First-principles data

We ran r2SCAN on HSE06 geometries on a Pd atom occupying a Ga lattice site (Pd(Ga)) in alpha-gallium nitride (charge -1, spin 1, about Cs symmetry, nucleus: Ga with 4 N at 1.91 to 1.95 Å, 3.19 Å from the atom with the most spin) and found that its ⁶⁹Ga quadrupole coupling constant is -8.03 MHz and its spin-up minus spin-down electron count in the atom's Voronoi cell is 0.004 electrons.
When a S–Li defect pair (S(O)–Li(Ga)) in beta-gallium oxide (C2/m, no. 12) (charge +1, spin 1/2, on the Ga site with 4 O at a mean 1.84 Å and the O site with 3 Ga at a mean 1.91 Å, about C1 symmetry, nucleus: Ga with 4 O at 1.81 to 1.94 Å, 2.94 Å from the atom with the most spin) is calculated with DD-PBE0 on HSE06 geometries (remark: this charge is never the stable one), the ⁶⁹Ga quadrupole coupling constant is 47.1 MHz and the spin-up minus spin-down electron count in the atom's Voronoi cell is 0.003 electrons.